DFT results

Q: What does r2SCAN with HSE06 band edges give for Bi at the Ti position (BiTi) in tetragonal lead(II) titanate (space group P4mm, #99) (best-case growth conditions for incorporation, μ_Bi = -1.58 eV and μ_Ti = -8.05 eV with the elemental standard states as zero) (remark: not converged with the cell's size; not checked against measurements)?
A: The defect formation energy of the +1 charge state for E_F at the valence band edge is 0.78 eV, the defect formation energy of the -1 charge state for E_F at the valence band edge is 2.47 eV and the defect formation energy at mid-gap is 0.94 eV.

Q: What does HSE06 give for Sr at the Nb position (SrNb) in B-diniobium pentoxide (space group C2/c, #15) (atoms exchanged with reservoirs of the pure elements) (remark: a hybrid suits this metal reservoir poorly; not checked against measurements)?
A: The defect formation energy of the -3 charge state for E_F at the valence band edge is 11.23 eV.

Task: estimate the r2SCAN with HSE06 band edges result for Co at the In position (CoIn) in InAl3As4 (space group P-43m, #215) (alloy with ordered site occupancies, growth conditions best suited to forming the defect, μ_Co − μ_Co(elemental) = -0.17 eV, μ_In − μ_In(elemental) = -0.44 eV) (remark: the defect may not keep this charge in a larger cell; not checked against measurements).
Answer: defect formation energy of the +2 charge state for E_F at the valence band edge 2.09 eV

Q: What does r2SCAN with HSE06 band edges give for interstitial Au in InAl7N8 (space group Cm) (an ordered alloy, with chemical potentials relative to the elements of -0.94 eV for Au) (remark: a lower state may be missing; not checked against measurements)?
A: The defect formation energy of the +1 charge state for E_F at the valence band edge is 4.84 eV, the defect formation energy of the -1 charge state for E_F at the valence band edge is 13.05 eV, the defect formation energy of the -2 charge state for E_F at the valence band edge is 17.92 eV and the defect formation energy at mid-gap is 7.10 eV.